Calculated properties

Formula & Case & Theory & Remark & Result \\
\hline
bare TiN(100) & reaction Ru(EtCp)2 → C14H17Ru* + H* (by C-H scission, on the surface's metal atoms; Ru(EtCp)2 = bis(ethylcyclopentadienyl)ruthenium) at a full inhibitor layer of diethyl sulfide (bound by Et2S → C2H5S* + C2H5*; 2.2 per nm²), less one molecule per cell,, 1.78 nm² cell & optB88-vdW//r2SCAN+rVV10 & not checked against measurements; other bonds change too; the inhibitors move aside, over an unknown barrier & E(adsorbed products) − E(separated reactants) -0.07 eV \\
a-HfO$_2$ with an OH site density of 6.7 sites/nm² & reaction O-H* + Hf(NMe2)4 → O-Hf(NMe2)3* + HNMe2 (Hf(NMe2)4 = tetrakis(dimethylamido)hafnium) at a full inhibitor layer of (3-aminopropyl)triethoxysilane (bound by APTES + H* → SiC7H18NO2* + C2H6O; 1.7 per nm²), less one molecule per cell,, 1.19 nm² periodic slab, gas held at 10 Pa & transition-state theory on r2SCAN+rVV10 & not checked against measurements; one patch of a glass that a learned potential made; the reference layer relaxed to a lower form; with estimated vibrations & log10 of the site-normalised net rate (s⁻¹) at 150 °C, parallel reactions not considered 4.1; log10 of the site-normalised net rate (s⁻¹) at 250 °C, parallel reactions not considered 4.1; log10 of the site-normalised net rate (s⁻¹) at 350 °C, parallel reactions not considered 3.5 \\
bare W(110) & (diisopropylamino)silane adsorbed on a full inhibitor layer of butanethiol (bound by BuSH → C4H9S* + ½ H2; 6.1 per nm²), less one molecule per cell,, 1.48 nm² cell & r2SCAN+rVV10 & not checked against measurements; the reference layer relaxed to a lower form & molecular ΔE$_{ads}$ (negative for binding) -0.49 eV \\
clean Cu(111) & reaction Ru(tmm)(CO)3 → Ru(tmm)(CO)2* + CO* (Ru(tmm)(CO)3 = tricarbonyl(trimethylenemethane)ruthenium) at a full inhibitor layer of benzotriazole (bound by benzotriazole → C6H4N3* + ½ H2; 4.7 per nm²), 1.48 nm² periodic slab, gas held at 10 Pa & transition-state theory on r2SCAN+rVV10 & not checked against measurements; a surface atom is drawn up, over an unknown barrier; from a constrained structure, not a true saddle; with estimated vibrations & log10 of the pre-exponential factor for the reaction from the adsorbed state in s⁻¹ at 250 °C 12.6; log10 of the rate constant from the adsorbed state in s⁻¹ at 250 °C -17.3; lg of the reactive collision probability at the surface at 250 °C -31.6 \\
a-SiO$_2$ with an OH site density of 4.1 sites/nm² & hydridodimethylaluminium adsorbed on a full inhibitor layer of (dimethylamino)trimethylsilane (bound by SiMe3(NMe2) + H* → SiC3H9* + C2H7N; 2.8 per nm²), lateral cell area: 1.45 nm² & transition-state theory on r2SCAN+rVV10 & not checked against measurements; one patch of a glass that a learned potential made; the slab has a lower form; with estimated vibrations & k$_B$ T² d ln k$_{des}$/dT for molecular desorption at 250 °C 0.77 eV; log10 A (s⁻¹), molecular desorption, 250 °C 19.6; 150 °C rate constant for desorption as the intact molecule, as log10(k/s⁻¹) 10.4; 250 °C rate constant for desorption as the intact molecule, as log10(k/s⁻¹) 12.2 \\